Calculated properties

Calculations on the reaction [C4H12NSi]* + Ru(dmbd)(CO)3 → [C4H12NSi]Ru(dmbd)(CO)2* + CO (Ru(dmbd)(CO)3 = tricarbonyl(2,3-dimethylbutadiene)ruthenium) at a full inhibitor layer of bis(dimethylamino)dimethylsilane (bound by SiMe2(NMe2)2 + H* → SiC4H12N* + C2H7N; 2.1 per nm²), less one molecule per cell, on amorphous SiO₂ film surface with an areal OH density of 4.1/nm² (1.45 nm² cell) with r2SCAN+rVV10 (remark: not checked against measurements; a higher saddle may lie on the way; an unconfirmed saddle; one patch of a glass that a learned potential made; the reference layer relaxed to a lower form; the slab has a lower form) yield a transition-state energy (relative to the separated reactants) of 1.21 eV and an activation barrier (from the adsorbed state) of 1.85 eV.
With r2SCAN+rVV10, we obtain for the reaction [C6H5S]* + MoO2Cl2 → Cl* + [C6H5S]MoO2Cl at a full inhibitor layer of benzenethiol (bound by PhSH + OH* → C6H5S* + H2O; 2.7 per nm²) on amorphous Al₂O₃ film surface with an areal OH density of 7.2/nm² (1.11 nm² cell) (remark: not checked against measurements; from a constrained structure, not a true saddle; one patch of a glass that a learned potential made; the slab has a lower form) a transition-state energy (relative to the separated reactants) of -0.96 eV and an activation barrier (from the adsorbed state) of 0.25 eV.
Calculations on the reaction O-H* + Ru(EtCp)2 → O-Ru(EtCp)* + EtCpH (Ru(EtCp)2 = bis(ethylcyclopentadienyl)ruthenium) at a full inhibitor layer of acetic acid (bound by AcOH + OH* → C2H3O2* + H2O; 6.7 per nm²), less one molecule per cell, on amorphous HfO₂ film surface with an areal OH density of 6.7/nm² (1.19 nm² cell) with ωB97M-V//r2SCAN+rVV10 (remark: not checked against measurements; a surface atom is drawn up, over an unknown barrier; an unconfirmed saddle; one patch of a glass that a learned potential made) yield a transition-state energy (relative to the separated reactants) of 2.16 eV, an activation barrier (from the adsorbed state) of 2.93 eV and a shift of the transition-state energy by the inhibitor (inhibited less uninhibited surface, each at its best site) of 1.25 eV.
Calculations on the reaction N-H* + HfCp(NMe2)3 → N-Hf(C5H5)(NMe2)2* + HNMe2 (HfCp(NMe2)3 = (cyclopentadienyl)tris(dimethylamido)hafnium) at a full inhibitor layer of pivalic acid (bound by tBuCOOH + NH2* → C5H9O2* + NH3; 3.4 per nm²), less one molecule per cell, on NH₂/NH-terminated amorphous Si₃N₄ (4.3 NH₂/nm², 4.3 NH/nm²) (1.16 nm² cell) with rev-vdW-DF2//r2SCAN+rVV10 (remark: not checked against measurements; from a constrained structure, not a true saddle; its edge-sharing tetrahedra may be unusually reactive; one patch of a glass that a learned potential made; the slab has a lower form) yield a transition-state energy (relative to the separated reactants) of 3.38 eV, an activation barrier (from the adsorbed state) of 4.14 eV and a shift of the transition-state energy by the inhibitor (inhibited less uninhibited surface, each at its best site) of 3.68 eV.
With r2SCAN+rVV10, we obtain for the reaction [C5H14NSi]* + Mo(NMe2)4 → NMe2* + [C5H14NSi]Mo(NMe2)3* (Mo(NMe2)4 = tetrakis(dimethylamido)molybdenum) at a full inhibitor layer of (dimethylamino)trimethylsilane (bound by SiMe3(NMe2) → SiC5H14N* + ½ H2; 2.0 per nm²) on bare W(110) (1.48 nm² cell) (remark: not checked against measurements) a transition-state energy (relative to the separated reactants) of 2.03 eV, an activation barrier (from the adsorbed state) of 2.63 eV and a reaction energy (from the separated reactants to the adsorbed products) of 0.39 eV.
With rev-vdW-DF2//r2SCAN+rVV10, we obtain for the reaction [C4H10O3P]* + Ru(chd)(CO)3 → [C4H10O3P]Ru(chd)(CO)2* + CO (Ru(chd)(CO)3 = tricarbonyl(1,3-cyclohexadiene)ruthenium) at a full inhibitor layer of butylphosphonic acid (bound by BuPO3H2 → PC4H10O3* + ½ H2; 5.6 per nm²), less one molecule per cell, on bare TiN(100) (1.78 nm² cell) (remark: not checked against measurements; from a constrained structure, not a true saddle) a transition-state energy (relative to the separated reactants) of 4.20 eV and an activation barrier (from the adsorbed state) of 4.67 eV.
With r2SCAN+rVV10, we obtain for the reaction AlMe2(OiPr) → C5H12AlO* + H* (by C-H scission; AlMe2(OiPr) = isopropoxodimethylaluminium) at a full inhibitor layer of butanethiol (bound by BuSH → C4H9S* + ½ H2; 6.1 per nm²) on clean (111) surface of copper (1.48 nm² cell) (remark: not checked against measurements; a surface atom is drawn up, over an unknown barrier; from a constrained structure, not a true saddle) a transition-state energy (relative to the separated reactants) of 2.81 eV, an activation barrier (from the adsorbed state) of 3.18 eV and a shift of the transition-state energy by the inhibitor (inhibited less uninhibited surface, each at its best site) of 3.55 eV.
With r2SCAN+rVV10, we obtain for the reaction Al-O + HF → Al-F + H-O of one molecule with one Al-O bond in glassy Al₂SiO₅ (mean over 2 typical bonds) (remark: barely checked against measurements; a learned potential made the glass; probably about 0.2 eV too low, to judge by coupled cluster on molecules; the search is unsure in glasses with a metal; many such bonds gave no path; the molecule may have easier ways to react; a higher saddle may lie on the way; at some sites a higher saddle may lie on the way) a transition-state energy (relative to the free gas and the empty glass) of 0.90 eV.